Calculated properties

Within r2SCAN, an O atom (bonded to 1 In, 2 Ga and 1 Zn; 3.19 Å from the defect) at an O vacancy (charge +2; the missing O was bonded to 2 In and 1 Ga; nearest metals In at 2.2 Å, Ga at 2.5 Å, In at 2.5 Å, Zn at 3.4 Å and In at 3.9 Å) in amorphous In-Ga-Zn oxide (In:Ga:Zn = 1:1:2) (remark: such values missed their lab check; a learned potential made the glass; includes a lasting rearrangement of the glass) is found to have a quadrupole coupling C_Q of ¹⁷O of 3.27 MHz and a field-gradient asymmetry η of 0.15.
An O atom (bonded to 2 In and 1 Zn; 3.65 Å from the defect) at an O vacancy holding one H (charge -1; as H on metal; the missing O was bonded to 2 In and 1 Zn; nearest metals In at 1.9 Å, In at 2.0 Å, In at 2.6 Å, Ga at 3.2 Å and Ga at 3.3 Å) in a-InGaZnO4 obtained at a quenching rate of 270 K ps⁻¹ was studied in r2SCAN (remark: such values missed their lab check; a learned potential made the glass; metals trap two of the electrons, and in HSE06 such forms are almost never as stable as charge +1; includes a lasting rearrangement of the glass), where its quadrupole coupling C_Q of ¹⁷O equals 4.17 MHz and its field-gradient asymmetry η equals 0.37.
Within LAK on r²SCAN geometries, an O atom (bonded to 2 Ga and 1 Zn; to 2 Ga and 2 Zn without the defect; 3.83 Å from the defect) at interstitial H (charge +1; as a hydroxyl; nearest metals Ga at 2.4 Å, Ga at 2.4 Å, Ga at 2.9 Å, Ga at 3.1 Å and Ga at 3.7 Å) in amorphous Ga-Zn-O with Ga:Zn = 1:1 (remark: such values missed their lab check; a learned potential made the glass) is found to have a quadrupole coupling C_Q of ¹⁷O of 3.50 MHz.
Within r2SCAN, an O atom (bonded to 1 Ga and 3 Zn at 1.85 to 2.11 Å) in amorphous phase of In-Ga-Zn-O with 1:3:6 cation stoichiometry (no defects, quench #3) (remark: such values missed their lab check; a learned potential made the glass; the sign means little, as η is near 1) is found to have a quadrupole coupling C_Q of ¹⁷O of -3.30 MHz and a field-gradient asymmetry η of 0.92.
Within HSE06 on r²SCAN geometries, an O atom (bonded to 3 In and 1 Zn at 2.03 to 2.24 Å) in amorphous In-Ga-Zn oxide (In:Ga:Zn = 5:1:6) (defect-free, quenched sample 3) (remark: such values missed their lab check; a learned potential made the glass) is found to have a quadrupole coupling C_Q of ¹⁷O of 0.71 MHz.
Within HSE06 on r²SCAN geometries, an O atom (of a hydroxyl; neighbours Zn at 1.94 Å (which has 4 O), In at 2.13 Å (6 O), In at 2.31 Å (5 O); H at 1.046 Å; 1.05 Å from the defect) at interstitial H (charge +1; as a hydroxyl; nearest metals Zn at 2.3 Å, Zn at 2.4 Å, In at 2.6 Å, In at 2.6 Å and In at 2.8 Å) in amorphous phase of In-Ga-Zn-O with 3:1:2 cation stoichiometry (remark: such values missed their lab check; a learned potential made the glass) is found to have a quadrupole coupling C_Q of ¹⁷O of -2.39 MHz and a field-gradient asymmetry η of 0.62.
Within r2SCAN, an O atom (bonded to 1 In, 1 Ga and 2 Zn; 3.36 Å from the defect) at interstitial H (charge -1; as a hydroxyl; nearest metals In at 2.6 Å, In at 2.6 Å, In at 2.8 Å, Zn at 3.1 Å and In at 3.2 Å) in amorphous phase of In-Ga-Zn-O with 2:2:1 cation stoichiometry (remark: such values missed their lab check; a learned potential made the glass; metals trap two of the electrons, and in HSE06 such forms are almost never as stable as charge +1; includes a lasting rearrangement of the glass) is found to have a quadrupole coupling C_Q of ¹⁷O of 3.06 MHz and a field-gradient asymmetry η of 0.38.
An O atom (bonded to 3 In and 1 Zn; 2.85 Å from the defect) at an O vacancy holding one H (charge -1; as H on metal; the missing O was bonded to 1 In and 2 Ga; nearest metals Ga at 2.0 Å, In at 2.1 Å, Ga at 2.2 Å, Ga at 2.6 Å and Ga at 3.4 Å) in amorphous phase of In-Ga-Zn-O with 2:3:1 cation stoichiometry was studied in HSE06 on r²SCAN geometries (remark: such values missed their lab check; a learned potential made the glass; it may ionize in a larger cell; metals trap two of the electrons, and in HSE06 such forms are almost never as stable as charge +1), where its quadrupole coupling C_Q of ¹⁷O equals -1.19 MHz.
Within LAK on r²SCAN geometries, an O atom (bonded to 4 In; 2.99 Å from the defect) at an O vacancy holding two H (charge +2; as one H on metal and a hydroxyl; the missing O was bonded to 2 In and 2 Ga; nearest metals Ga at 2.0 Å, In at 2.2 Å, Ga at 2.2 Å, In at 2.7 Å and Ga at 3.4 Å) in amorphous In-Ga-O with In:Ga = 3:1 (remark: such values missed their lab check; a learned potential made the glass; the sign means little, as η is near 1) is found to have a quadrupole coupling C_Q of ¹⁷O of 1.35 MHz.
An O atom (bonded to 4 In at 2.14 to 2.27 Å) in amorphous In-Ga-O with In:Ga = 1:1 (no defects, quench #3) was studied in r²SCAN with semicore states (remark: such values missed their lab check; a learned potential made the glass), where its quadrupole coupling C_Q of ¹⁷O equals 2.02 MHz.
An O atom (bonded to 3 In and 1 Ga at 1.83 to 2.45 Å) in amorphous In-Ga-O with In:Ga = 2:1 (no defects, quench #1) was studied in LAK on r²SCAN geometries (remark: such values missed their lab check; a learned potential made the glass), where its quadrupole coupling C_Q of ¹⁷O equals 2.93 MHz.
An O atom (of a hydroxyl; neighbours Zn at 2.06 Å (which has 4 O), In at 2.24 Å (6 O), In at 2.30 Å (6 O); H at 0.972 Å; 0.97 Å from the defect) at interstitial H (charge -1; as a hydroxyl; nearest metals Zn at 2.5 Å, In at 2.6 Å, In at 2.7 Å, In at 3.4 Å and In at 3.6 Å) in amorphous phase of In-Ga-Zn-O with 10:1:1 cation stoichiometry was studied in r2SCAN (remark: such values missed their lab check; a learned potential made the glass; it may ionize in a larger cell; metals trap two of the electrons, and in HSE06 such forms are almost never as stable as charge +1; includes a lasting rearrangement of the glass), where its quadrupole coupling C_Q of ¹⁷O equals -6.34 MHz and its field-gradient asymmetry η equals 0.29.
An O atom (bonded to 1 In, 1 Ga and 2 Zn; 3.55 Å from the defect) at interstitial H (charge -1; as a hydroxyl; nearest metals Ga at 2.5 Å, Ga at 2.6 Å, Zn at 2.7 Å, Zn at 2.7 Å and Zn at 3.0 Å) in amorphous phase of In-Ga-Zn-O with 2:1:2 cation stoichiometry was studied in HSE06 on r²SCAN geometries (remark: such values missed their lab check; a learned potential made the glass; it may ionize in a larger cell; metals trap two of the electrons, and in HSE06 such forms are almost never as stable as charge +1; includes a lasting rearrangement of the glass; the sign means little, as η is near 1), where its quadrupole coupling C_Q of ¹⁷O equals -2.22 MHz.
Within r2SCAN, an O atom (bonded to 3 Ga; 3.82 Å from the defect) at interstitial H (charge +1; as a hydroxyl; nearest metals Ga at 2.4 Å, Ga at 2.5 Å, Ga at 2.6 Å, Ga at 2.6 Å and Ga at 2.7 Å) in amorphous Ga2O3 (remark: such values missed their lab check; a learned potential made the glass) is found to have a quadrupole coupling C_Q of ¹⁷O of 5.24 MHz and a field-gradient asymmetry η of 0.03.
An O atom (bonded to 4 In; 2.85 Å from the defect) at an O vacancy holding one H (charge +1; as H on metal; the missing O was bonded to 3 In; nearest metals In at 1.8 Å, In at 2.1 Å, In at 3.5 Å, In at 3.6 Å and In at 3.6 Å) in amorphous In-Zn oxide (In:Zn = 2:1) was studied in r2SCAN (remark: such values missed their lab check; a learned potential made the glass; includes a lasting rearrangement of the glass), where its quadrupole coupling C_Q of ¹⁷O equals 2.83 MHz and its field-gradient asymmetry η equals 0.52.
Within r²SCAN with semicore states, an O atom (bonded to 2 In and 2 Zn at 2.01 to 2.21 Å) in amorphous phase of In-Ga-Zn-O with 3:1:1 cation stoichiometry (no defects, quench #2) (remark: such values missed their lab check; a learned potential made the glass) is found to have a quadrupole coupling C_Q of ¹⁷O of -2.37 MHz.
Within LAK on r²SCAN geometries, an O atom (bonded to 3 In and 1 Zn; 2.77 Å from the defect) at interstitial H (charge -1; as H on metal; nearest metals In at 1.8 Å, In at 2.0 Å, In at 2.9 Å, In at 2.9 Å and In at 3.0 Å) in amorphous In-Zn-O with In:Zn = 1:1 (remark: such values missed their lab check; a learned potential made the glass; usually not the lowest form at this charge; the sign means little, as η is near 1) is found to have a quadrupole coupling C_Q of ¹⁷O of 2.82 MHz.
An O atom (bonded to 3 In and 1 Ga at 1.82 to 2.35 Å) in amorphous phase of In-Ga-Zn-O with 2:1:1 cation stoichiometry (no defects, quench #4) was studied in r2SCAN (remark: such values missed their lab check; a learned potential made the glass), where its quadrupole coupling C_Q of ¹⁷O equals -3.40 MHz and its field-gradient asymmetry η equals 0.63.
An O atom (bonded to 2 In and 1 Zn; 2.55 Å from the defect) at interstitial H (charge -1; as a hydroxyl; nearest metals Zn at 2.5 Å, Zn at 2.5 Å, Zn at 2.5 Å, Ga at 3.2 Å and Ga at 3.2 Å) in amorphous phase of In-Ga-Zn-O with 1:2:1 cation stoichiometry was studied in LAK on r²SCAN geometries (remark: such values missed their lab check; a learned potential made the glass; metals trap two of the electrons, and in HSE06 such forms are almost never as stable as charge +1; includes a lasting rearrangement of the glass), where its quadrupole coupling C_Q of ¹⁷O equals 5.22 MHz.
An O atom (bonded to 3 In; 3.42 Å from the defect) at interstitial H (charge +1; as a hydroxyl; nearest metals In at 2.7 Å, In at 2.8 Å, In at 3.1 Å, In at 3.2 Å and In at 3.2 Å) in amorphous In2O3 was studied in r2SCAN (remark: such values missed their lab check; a learned potential made the glass; includes a lasting rearrangement of the glass), where its quadrupole coupling C_Q of ¹⁷O equals 6.07 MHz and its field-gradient asymmetry η equals 0.27.
Within r2SCAN, an O atom (bonded to 2 In and 1 Zn; 2.77 Å from the defect) at interstitial H (charge -1; as H on metal; nearest metals In at 1.7 Å, In at 2.0 Å, Ga at 2.6 Å, Ga at 2.7 Å and Ga at 3.5 Å) in amorphous phase of In-Ga-Zn-O with 3:2:1 cation stoichiometry (remark: such values missed their lab check; a learned potential made the glass; usually not the lowest form at this charge) is found to have a quadrupole coupling C_Q of ¹⁷O of 4.95 MHz and a field-gradient asymmetry η of 0.36.
An O atom (bonded to 3 Ga; 3.52 Å from the defect) at an O vacancy holding two H (charge +2; as one H on metal and a hydroxyl; the missing O was bonded to 4 Ga; nearest metals Ga at 1.8 Å, Ga at 2.0 Å, Ga at 2.2 Å, Ga at 2.2 Å and Ga at 3.3 Å) in amorphous In-Ga-O with In:Ga = 1:2 was studied in HSE06 on r²SCAN geometries (remark: such values missed their lab check; a learned potential made the glass), where its quadrupole coupling C_Q of ¹⁷O equals 7.03 MHz.
Within r2SCAN, an O atom (bonded to 1 In and 3 Zn at 1.92 to 2.20 Å) (the higher in coupling of 2 such) in amorphous In-Zn-O with In:Zn = 1:3 (no defects, quench #3) (remark: such values missed their lab check; a learned potential made the glass) is found to have a quadrupole coupling C_Q of ¹⁷O of 2.65 MHz and a field-gradient asymmetry η of 0.61.
An O atom (bonded to 4 In; 2.67 Å from the defect) at an O vacancy holding two H (charge 0; as two H on metals; the missing O was bonded to 3 In and 1 Ga; nearest metals In at 2.2 Å, In at 2.2 Å, In at 2.2 Å, Ga at 2.3 Å and In at 3.1 Å) in amorphous phase of In-Ga-Zn-O with 4:1:1 cation stoichiometry was studied in HSE06 on r²SCAN geometries (remark: such values missed their lab check; a learned potential made the glass), where its quadrupole coupling C_Q of ¹⁷O equals -2.17 MHz.
Within LAK on r²SCAN geometries, an O atom (bonded to 3 In; 2.91 Å from the defect) at an O vacancy holding one H (charge +1; as H on metal; the missing O was bonded to 4 In; nearest metals In at 2.2 Å, In at 2.3 Å, In at 2.5 Å, In at 2.7 Å and Zn at 2.9 Å) in amorphous In-Zn-O with In:Zn = 5:1 (remark: such values missed their lab check; a learned potential made the glass) is found to have a quadrupole coupling C_Q of ¹⁷O of 5.62 MHz.
Within LAK on r²SCAN geometries, an O atom (bonded to 1 In and 3 Ga; 2.81 Å from the defect) at an O vacancy (charge 0; the missing O was bonded to 3 Ga; nearest metals Ga at 1.5 Å, Ga at 1.6 Å, Ga at 2.3 Å, In at 3.1 Å and Ga at 3.4 Å) in amorphous In-Ga-O with In:Ga = 1:5 (remark: such values missed their lab check; a learned potential made the glass) is found to have a quadrupole coupling C_Q of ¹⁷O of -0.76 MHz.